Computed values

According to r2SCAN with HSE06 band edges, a vacant Cu site (Va<sub>Cu</sub>) in VMgCuO<sub>4</sub> (No. 63) (remark: further charges may be stable) has a no. of unpaired electrons for defect charge 0 of 1 and a no. of unpaired electrons for defect charge -1 of 0.00.
According to r2SCAN with HSE06 band edges, a Fe substitutional on Zr (Fe<sub>Zr</sub>) in cubic ZrOS has a no. of unpaired electrons for defect charge +3 of 3, a no. of unpaired electrons for defect charge +2 of 4, a no. of unpaired electrons for defect charge 0 of 4, a no. of unpaired electrons for defect charge -1 of 5 and a no. of unpaired electrons for defect charge -2 of 4.
At the r2SCAN with HSE06 band edges level, a Cu antisite on the Ge site (Cu<sub>Ge</sub>) in Cu<sub>2</sub>SrGeSe<sub>4</sub> (No. 40) shows a no. of unpaired electrons for defect charge 0 of 1, a no. of unpaired electrons for defect charge -1 of 2, a no. of unpaired electrons for defect charge -2 of 1 and a no. of unpaired electrons for defect charge -3 of 0.00.
According to r2SCAN with HSE06 band edges, a C substitutional on N (C<sub>N</sub>) in ScY<sub>2</sub>N<sub>3</sub> (No. 164) (site 2d at 1/3 2/3 0.85) has a no. of unpaired electrons for defect charge +3 of 0.00, a no. of unpaired electrons for defect charge 0 of 1 and a no. of unpaired electrons for defect charge -1 of 0.00.
According to r2SCAN with HSE06 band edges, a vacant O site (Va<sub>O</sub>) in Hf<sub>2</sub>La<sub>2</sub>O<sub>7</sub> pyrochlore (site 48f at 0.42 0.12 0.12) (remark: further charges may be stable) has a no. of unpaired electrons for defect charge +2 of 0.00, a no. of unpaired electrons for defect charge +1 of 1 and a no. of unpaired electrons for defect charge 0 of 0.00.
At the r2SCAN with HSE06 band edges level, a vacant S site (Va<sub>S</sub>) in ZnMg<sub>2</sub>SeS<sub>2</sub> (No. 36) shows a no. of unpaired electrons for defect charge +2 of 0.00, a no. of unpaired electrons for defect charge 0 of 0.00 and a no. of unpaired electrons for defect charge -1 of 1.
At the r2SCAN with HSE06 band edges level, V on In's site in In2O3 (Pbcn) (remark: further charges may be stable) shows a no. of unpaired electrons for defect charge +2 of 0.00 and a no. of unpaired electrons for defect charge +1 of 1.
At the r2SCAN with HSE06 band edges level, a Ta substitutional on Ga (Ta<sub>Ga</sub>) in monoclinic Ga<sub>2</sub>O<sub>3</sub> (site 4i at 0.34 0 0.19) (remark: further charges may be stable) shows a no. of unpaired electrons for defect charge +2 of 0.00 and a no. of unpaired electrons for defect charge +1 of 1.
According to r2SCAN with HSE06 band edges, a F substitutional on O (F<sub>O</sub>) in NbLiO<sub>2</sub> (No. 194) (remark: further charges may be stable) has a no. of unpaired electrons for defect charge +1 of 0.00, a no. of unpaired electrons for defect charge 0 of 1 and a no. of unpaired electrons for defect charge -1 of 0.00.
At the r2SCAN with HSE06 band edges level, a C substitutional on P (C<sub>P</sub>) in BaP<sub>8</sub> (No. 2) (site 2i at 0.1 0.73 0.96) shows a no. of unpaired electrons for defect charge +1 of 0.00, a no. of unpaired electrons for defect charge 0 of 1 and a no. of unpaired electrons for defect charge -1 of 0.00.
At the r2SCAN with HSE06 band edges level, a W substitutional on Nb (W<sub>Nb</sub>) in CNAS (NbAl<sub>3</sub>Ca<sub>3</sub>Si<sub>2</sub>O<sub>14</sub>) shows a no. of unpaired electrons for defect charge +1 of 0.00, a no. of unpaired electrons for defect charge 0 of 1 and a no. of unpaired electrons for defect charge -1 of 2.
At the r2SCAN with HSE06 band edges level, the Al self-interstitial (Al<sub>i</sub>) in Al<sub>3</sub>BC<sub>3</sub> (No. 185) shows a no. of unpaired electrons for defect charge +3 of 0.00, a no. of unpaired electrons for defect charge +1 of 0.00, a no. of unpaired electrons for defect charge 0 of 1, a no. of unpaired electrons for defect charge -1 of 0.00 and a no. of unpaired electrons for defect charge -2 of 1.
At the r2SCAN with HSE06 band edges level, a vacant Ag site (Va<sub>Ag</sub>) in Ag<sub>2</sub>BaO<sub>2</sub> (No. 141) shows a no. of unpaired electrons for defect charge +1 of 0.00, a no. of unpaired electrons for defect charge 0 of 1 and a no. of unpaired electrons for defect charge -1 of 0.00.
At the r2SCAN+rVV10 with HSE06 band edges level, a Te antisite on the Cd site (Te<sub>Cd</sub>) in Cd<sub>3</sub>Te<sub>2</sub>Se (No. 9) (site 4a at 0.0 0.24 0.52) shows a no. of unpaired electrons for defect charge +2 of 0.00, a no. of unpaired electrons for defect charge +1 of 1, a no. of unpaired electrons for defect charge 0 of 0.00, a no. of unpaired electrons for defect charge -1 of 1 and a no. of unpaired electrons for defect charge -2 of 0.00.
According to r2SCAN+rVV10 with HSE06 band edges, N on Sb's site in AlSb (F-43m) has a no. of unpaired electrons for defect charge 0 of 0.00, a no. of unpaired electrons for defect charge -1 of 1 and a no. of unpaired electrons for defect charge -2 of 0.00.
According to r2SCAN with HSE06 band edges, Cs on Na's site in CsNaTiO3 (Cmcm) has a no. of unpaired electrons for defect charge +1 of 1 and a no. of unpaired electrons for defect charge 0 of 0.00.
According to r2SCAN with HSE06 band edges, Al on Sn's site in inverse spinel Zn2SnO4 (Imma) (remark: further charges may be stable) has a no. of unpaired electrons for defect charge 0 of 1 and a no. of unpaired electrons for defect charge -1 of 0.00.
At the r2SCAN with HSE06 band edges level, a vacant O site (Va<sub>O</sub>) in VK<sub>3</sub>O<sub>3</sub>S (No. 11) (site 4f at 0.05 0.52 0.24) shows a no. of unpaired electrons for defect charge +1 of 1 and a no. of unpaired electrons for defect charge 0 of 0.00.
At the r2SCAN with HSE06 band edges level, a Mn substitutional on Ga (Mn<sub>Ga</sub>) in CuAu-ordered Ga<sub>2</sub>AsP shows a no. of unpaired electrons for defect charge 0 of 4 and a no. of unpaired electrons for defect charge -1 of 5.
At the r2SCAN with HSE06 band edges level, a Sn substitutional on Ga (Sn<sub>Ga</sub>) in Ga<sub>2</sub>MgSiN<sub>4</sub> (No. 121) (remark: further charges may be stable) shows a no. of unpaired electrons for defect charge +1 of 0.00 and a no. of unpaired electrons for defect charge 0 of 1.
At the r2SCAN with HSE06 band edges level, a N substitutional on O (N<sub>O</sub>) in Zr<sub>2</sub>La<sub>2</sub>O<sub>7</sub> (No. 12) (site 4i at 0.44 0 0.72) shows a no. of unpaired electrons for defect charge +2 of 1, a no. of unpaired electrons for defect charge +1 of 0.00, a no. of unpaired electrons for defect charge 0 of 1 and a no. of unpaired electrons for defect charge -1 of 0.00.
According to r2SCAN+rVV10 with HSE06 band edges, an As substitutional on S (As<sub>S</sub>) in Rb<sub>2</sub>S<sub>2</sub> (No. 189) (site 4h at 1/3 2/3 0.18) has a no. of unpaired electrons for defect charge +1 of 2, a no. of unpaired electrons for defect charge 0 of 1 and a no. of unpaired electrons for defect charge -1 of 0.00.
According to r2SCAN with HSE06 band edges, a Nb substitutional on W (Nb<sub>W</sub>) in W<sub>3</sub>Sc<sub>2</sub>O<sub>12</sub> (No. 60) (site 8d at 0.14 0.4 0.38) (remark: further charges may be stable) has a no. of unpaired electrons for defect charge +2 of 1 and a no. of unpaired electrons for defect charge -1 of 0.00.
At the r2SCAN with HSE06 band edges level, a F substitutional on O (F<sub>O</sub>) in Al<sub>14</sub>Mg<sub>3</sub>O<sub>24</sub> (No. 8) (site 2a at 0.27 0 0.63) (remark: further charges may be stable) shows a no. of unpaired electrons for defect charge +1 of 0.00 and a no. of unpaired electrons for defect charge 0 of 1.